We ran rVV10 on a neutral vacancy on the Se sublattice (site 3 of 7) in NbSe$_7$TeW$_3$ (P3m1, No. 156) (48-atom cell) and found that its N(E) within ~0.4 eV of E$_F$ is 0.347 states/eV per atom.

We ran r2SCAN+rVV10 on Zr$_2$CoNiBi$_2$ intermetallic (P$\bar{4}$m2, No. 115) and found that its N(E) within ~0.4 eV of E$_F$ is 0.469 states/eV per atom.

We ran DFT (LDA) on BrCoO$_2$Sr (Cmcm, No. 63) and found that its N(E) within ~0.4 eV of E$_F$ is 0.638 states/eV per atom, its spin polarisation near the Fermi level is -91.22 % and its largest atomic spin magnetic moment is 1.613 μ_B.

We ran DFT-r2SCAN on a neutral vacancy on the Yb sublattice in MgCu2-type Ni$_2$Yb (24-atom cell) (remark: doubtful) and found that its N(E) within ~0.4 eV of E$_F$ is 0.732 states/eV per atom.

When 1T-platinum(IV) selenide (P$\bar{3}$m1, No. 164) is calculated with HSEsol, the N(E) within ~0.4 eV of E$_F$ is 0.162 states/eV per atom.

We ran DFT-PBEsol on Ir$_3$CuAl$_3$ intermetallic (Cm, No. 8) and found that its N(E) within ~0.4 eV of E$_F$ is 0.568 states/eV per atom.

We ran r2SCAN+D3(BJ) on a substitutional Cu impurity at the Ni site in NiSe (nickel monoselenide) (R$\bar{3}$m, No. 166) (1 in 14) and found that its N(E) within ~0.4 eV of E$_F$ is 0.733 states/eV per atom.

We ran rSCAN on Mg$_2$C (magnesium methanide) (P$\bar{3}$m1, No. 164) and found that its N(E) within ~0.4 eV of E$_F$ is 0.295 states/eV per atom.

When a substitutional Zn impurity at the Ir site in A15 IrTi$_3$ (1 in 8) is calculated with DFT-HSE06, the N(E) within ~0.4 eV of E$_F$ is 0.887 states/eV per atom.

We ran DFT-PBEsol on Ba2SrIn (P4/mmm) and found that its N(E) within ~0.4 eV of E$_F$ is 1.107 states/eV per atom.

We ran DFT-PBEsol on a substitutional Cr impurity at the vanadium site in D022 vanadium trialuminide (20% Cr) and found that its N(E) within ~0.4 eV of E$_F$ is 0.344 states/eV per atom, its spin polarisation near the Fermi level is 19.22 %, its total spin magnetic moment of the cell is 0.676 μ_B and its largest atomic spin magnetic moment is 0.898 μ_B.

When a neutral vacancy on the Hf sublattice (site 2 of 3) in Hf$_5$NbRu$_6$ intermetallic (Immm, No. 71) (24-atom cell) is calculated with DFT-PBEsol, the N(E) within ~0.4 eV of E$_F$ is 0.311 states/eV per atom.